Simulation summary

HSE06 on r²SCAN geometries predicts that a Zn atom (bonded to 4 O; 3.28 Å from the defect) at an O vacancy (charge +2; the missing O was bonded to 1 In and 3 Zn; nearest metals In at 1.9 Å, Zn at 2.2 Å, Zn at 2.6 Å, Zn at 3.0 Å and Zn at 3.3 Å) in non-crystalline In-Zn oxide of metal composition In:Zn = 1:1 (remark: such values missed their lab check; a learned potential made the glass; includes a lasting rearrangement of the glass) has a zinc-67 quadrupolar coupling C_Q of 17.0 MHz.
RPBE//r²SCAN+rVV10 predicts that the ligand transfer F* + TiCl4 → Cl* + TiFCl3, which hands Cl to a top Hf atom (originally bonded to 5 F and 3 O; already with 2 Cl in place of as many F; already 2.8 Å from its original site) on HfO2(-111) (monoclinic, fluorinated surface, 18.3 F/nm²) (surface unit cell of 1.31 nm²) (remark: not checked against measurements; includes a rearrangement after desorption; the starting surface has a lower form; the surface is metastable, as it has a lower form) has a desorption energy of the product molecule of -1.68 eV.
rev-vdW-DF2 predicts that Co(EtCp)2 adsorbed on Si-terminated CoSi2(111) precovered with 8.1 H per nm² (1.49 nm² surface supercell) (remark: this method missed its lab check on clean surfaces; the layer has a lower arrangement that the search missed) has a binding energy to the surface (negative if bound) of -1.47 eV.
B2GP-PLYP-D3(BJ)//ωB97X-D3(BJ) predicts that the gas-phase dissociative ionization e⁻ + S(OH)(OtBu) → S(OH)⁺ + OtBu + 2 e⁻ (remark: not checked against measurements) has a 0 K thermochemical threshold energy of 12.14 eV.
HSE06 on r²SCAN geometries gives a Zn atom (bonded to 4 O; 3.47 Å from the defect) at an O vacancy holding one H (charge +1; as H on metal; the missing O was bonded to 1 Ga and 3 Zn; nearest metals Ga at 1.8 Å, Zn at 2.0 Å, Zn at 2.3 Å, Zn at 3.1 Å and Ga at 3.4 Å) in amorphous Ga-Zn oxide (Ga:Zn = 1:2) (remark: such values missed their lab check; a learned potential made the glass; includes a lasting rearrangement of the glass) a zinc-67 quadrupolar coupling C_Q of 25.6 MHz.
HSE06 on r²SCAN geometries gives an O atom (bonded to 4 In; 2.73 Å from the defect) at an O vacancy (charge +2; the missing O was bonded to 3 In; nearest metals In at 2.2 Å, In at 2.4 Å, In at 2.6 Å, In at 3.0 Å and In at 3.4 Å) in a-In2O3 (remark: such values missed their lab check; a learned potential made the glass) a ¹⁷O quadrupole coupling C_Q (eQV_zz/h) of 1.72 MHz.
r²SCAN on HSE06 geometries gives the (Hf_Si + P_Si) complex in quartz (SiO2) [P3221] (charge 0, spin 1/2, about C1 symmetry, nucleus: O with 1 Si at 1.62 Å and 1 P at 1.65 Å, 1.65 Å from the atom with the most spin) (remark: this charge is never the stable one) a ¹⁷O CQ of -6.26 MHz and a local spin population from Voronoi analysis of 0.141 electrons.
r²SCAN gives ZnSe (F-43m) with In on 1.56% of the Zn sites (3.4×10²⁰ cm⁻³) (periodic array of neutral dopants, at the undoped r2SCAN lattice, no spin-orbit coupling) (remark: not checked against measurements; one dopant per cell can't show mixed charge states) a ratio of free-electron concentration to dopant concentration of 1.
HSE predicts that the (Sc_Hf + H_i) complex in HfZrO4 [Pc] (polar orthorhombic phase, Hf and Zr in alternate (001) planes, charge -1, spin 1/2, about C1 symmetry, nucleus: O with 2 Hf at 2.11 to 2.27 Å and 2 Zr at 2.14 to 2.23 Å, 2.23 Å from the atom with the most spin) (remark: this charge is never the stable one; the sign means little, as η is near 1) has a ¹⁷O CQ of -1.15 MHz and an asymmetry parameter η of 0.98.
r²SCAN on HSE06 geometries predicts that interstitial Rh in 4H-SiC [P63mc] (4H polytype, charge +1, spin 1, about C3v symmetry) (remark: the ground state is unsure) has a total carbon spin population of 0.55 electrons, a total rhodium spin population of 1.04 electrons and a total silicon spin population of 0.40 electrons.
HSE gives Sn on In's site next to a vacancy of P in zinc-blende InP [F-43m] (charge +1, spin 1/2, about Cs symmetry, nucleus: Sn with 3 P at 2.61 Å, part of the defect, 3.85 Å from the atom with the most spin) (remark: this charge is never the stable one) a local spin population from Voronoi analysis of 0.107 electrons, a site-projected net spin of s character (PAW sphere) of 0.104 electrons, a p contribution to the site's PAW-sphere spin magnetisation of 0.018 electrons and a f-electron spin density integrated over the atomic PAW sphere of 0.001 electrons.
rev-vdW-DF2 predicts that the band of the antisymmetric Ru-C stretch of C bonded to O and Ru (mixed with the skeletal bend at C bonded to three C and Ru; the higher in wavenumber of 2 such; one mode per cell) at the reacting site after the step Ru(dmbd)(CO)3 → Ru(dmbd)(CO)2* + CO (dmbd = 2,3-dimethylbutadiene) on (0001)-oriented α-Al2O3 with a hydroxylated surface (15.3 bridging OH sites/nm²) (1.4 nm² supercell) (remark: not checked against measurements; the product may have lower forms) has an IR intensity per cell with the field normal to the surface of 0.0 km/mol.
DD-PBE0 on HSE06 geometries gives Si on Y's site in cubic Y2O3 [Ia-3] (charge 0, spin 1/2, on the Y site with 6 O at a mean 2.28 Å, about C1 symmetry, nucleus: Y with 6 O at 2.20 to 2.65 Å, with the most spin) (remark: hardly checked against measurements for such a metal; this charge is never the stable one; the orbital term is left out, and may be large; the isotropic part lacks core polarization) a ⁸⁹Y Fermi contact coupling a_iso of -80.2 MHz and an axial component b of the ⁸⁹Y hyperfine tensor (where A∥ = a + 2b) of -4.33 MHz.
r²SCAN+rVV10//rev-vdW-DF2 predicts that the SiH3N(CH3)2* → SiH2N(CH3)2* + H* elementary reaction on Si-terminated MnP-type RhSi ((011) facet, axes b < a < c) with an F precoverage of 10.1 per nm² (1.58 nm² surface supercell) (remark: the same calculation in rev-vdW-DF2 missed its lab check on clean surfaces' barriers; the layer has a lower arrangement that the search missed; the surface itself rearranges; counts from the reactant's rearranged layer; may include a further rebuilding of the surface; it binds differently on the clean surface) has a change in apparent activation energy relative to the clean surface, both measured from the gas phase of 1.08 eV.
LAK on r²SCAN geometries predicts that an H atom (neighbours Ga at 1.90 Å (which has 4 O), Zn at 2.02 Å (4 O), In at 2.05 Å (3 O); nearest O at 2.50 and 2.64 Å) at an O vacancy holding one H (charge 0; as H on metal; the missing O was bonded to 1 In, 1 Ga and 2 Zn; nearest metals In at 1.6 Å, Zn at 2.3 Å, Zn at 2.4 Å, Ga at 2.4 Å and Ga at 3.5 Å) in amorphous multicomponent oxide with In, Ga and Zn cations in a mole ratio of 1:1:2 (remark: not checked against measurements; a learned potential made the glass; this form is never the stable one in HSE06) has an isotropic hyperfine coupling a_iso(¹H) of 198 MHz, a weakest principal hyperfine coupling to the hydrogen-1 nucleus of 192 MHz, a principal ¹H hyperfine coupling constant of intermediate magnitude of 195 MHz and a principal ¹H hyperfine coupling constant of greatest magnitude of 208 MHz.
r²SCAN+rVV10 predicts that MeOH adsorbed on GaN(0001), with H on three in four of the top Ga atoms (associative (non-dissociative) adsorption at 0.95 nm⁻²) (remark: the slab has an unscreened polarization field) has a total Bader charge summed over the adsorbate atoms, net of nuclear charge of 0.03 e and a VL shift upon adsorption of -0.85 eV.